LDA on r2SCAN+rVV10 geometries run on substrate-free Hf0.5Zr0.5O2 film with a thickness of 5 cation layers, cut parallel to the (111) plane of the polar Pca21 crystal, P ∥ c, alternating Hf/Zr planes, 1 × (NH2⁻ on the P+ face, H⁺ on the P− face) adsorbed per 45 Å² (remark: not checked against measurements; sensitive to the arrangement of H) finished: vacuum level of the positively polarized surface relative to the negatively polarized surface = 0.15 eV
PBEsol on r2SCAN+rVV10 geometries run on substrate-free HfO2 film with a thickness of 12 cation layers, cut parallel to the (001) plane of the polar Pca21 crystal, polar along c, each face carrying 2 H2O per 26 Å² cell, with 1 H⁺ fewer on the positive face and 1 more on the negative face (remark: not checked against measurements; sensitive to the arrangement of H) finished: vacuum level of the positively polarized surface relative to the negatively polarized surface = 1.16 eV
PBEsol on r2SCAN+rVV10 geometries run on a free-standing (111) film of 5 cation layers cut from polar orthorhombic (Pca21) ZrO2, polar axis c, with 2 × (OH⁻ added on the positive face and H⁺ added on the negative face) per 46 Å² cell (remark: not checked against measurements; sensitive to the arrangement of H) finished: vacuum level of the positively polarized surface relative to the negatively polarized surface = 0.02 eV